[rev-vdW-DF2] reaction Mo(CH2CCH2)Cp(CO)2* → MoCp(CO)2* + CH2CCH2* on Mo(111): dTS(Mo-C), breaking bond = 2.79 Å, abs(ν_imag) at the TS, rigid slab = 126 cm^-1, net adsorbate charge at the transition state from Bader analysis = -2.77 e, E_ZPE(TS) − E_ZPE(IS) = -0.05 eV